Crystal, Symmetry, System, Method, Average lattice thermal conductivity at 300 K from the Boltzmann transport equation with a machine-learned potential [W/m·K], Largest eigenvalue of the κl tensor at 300 K (MLIP + BTE) [W/m·K], Lowest principal lattice thermal conductivity (LTC) at 300 K from a phonon BTE calculation with a machine learning potential (MLP) [W/m·K], "κL,max/κL,min at 300 K (MLIP, BTE)", Tr(κL)/3 of the isotope-pure crystal at 300 K from the phonon Boltzmann equation with an ML interatomic potential [W/m·K], MLIP-predicted mean relative line width of the phonon modes at 300 K from the Peierls-Boltzmann equation [%]
RbKSe3, Cmc21, temperature: 300, "Boltzmann equation in PET-MAD, on a structure that the potential relaxed and DFT didn't", 0.54, 0.62, 0.49, 1.26, 0.55, 5.0